First-principles data

Q: What does r2SCAN+rVV10 shifted to the HSE06 gap give for C20H40Ag2N2O6S8 (P-1)?
A: The zero-frequency electronic refractive index is 1.78, the ε_inf is 3.17, the n at 589 nm is 1.81, the long-wavelength birefringence is 0.081, the optical anisotropy Δn (589 nm) is 0.087 and the Abbe's number is 39.

Task: estimate the r2SCAN result for Nb2Pt9Cu (P4/mmm) (remark: metallic, and in good metals electrons carry most of the heat).
Answer: ratio of bulk modulus to shear modulus 2.60, speed of longitudinal sound waves 4.61 km/s, transverse wave speed cT 2.33 km/s, average sound speed v_avg 2.61 km/s, θ_Debye 313 K and minimum phonon thermal conductivity 0.84 W/mK

Task: estimate the r2SCAN+U+rVV10 result for TlCrVCl6 (P-31c).
Answer: Cr spin moment magnitude (with SOC) 2.82 μB, V spin moment magnitude (with SOC) 2.45 μB and total spin mag. moment incl. SO coupling 6.00 μB per formula unit

Task: estimate the r2SCAN+rVV10 result for Na2CeSnI8 (P2/m).
Answer: principal component of the electric field gradient at the sodium site 0.58 ×10²¹ V/m², sodium electric field gradient (EFG) asymmetry parameter 0.08, Na quadrupolar coupling constant CQ (absolute value) 1.46 MHz, frequency of the uppermost Na NQR line 0.730 MHz, principal component of the electric field gradient at the tin site -6.90 ×10²¹ V/m² and tin electric field gradient (EFG) asymmetry parameter 0.04

Task: estimate the HSE06 result for Cs3AgF6 (I4/mmm).
Answer: computed direct gap Eg^dir 2.19 eV and computed band gap in the presence of spin-orbit coupling 2.07 eV

Task: estimate the r2SCAN result for MgPd6Pt5 (Cmmm).
Answer: cell volume per atom 15 A^3/atom

Task: estimate the r2SCAN+U result for tavorite LiFe(SO4)F (P-1).
Answer: largest magnetic moment from the spin density integrated over an atomic sphere 3.46 μB

Q: What does r2SCAN+rVV10 shifted to the HSE06 gap give for Na3Ba3As2P (P-62m)?
A: The index of refraction at 589 nm for light polarized perpendicular to the c-axis is 3.47 and the n (E ∥ c, λ = 589 nm) is 3.26.